PBEsol gives a sheet of Ge8S2Te5Se a mixing enthalpy ΔH_mix with respect to Ge4SSe3 and Ge4STe3 in the same 2D structure of 7.613 meV per atom.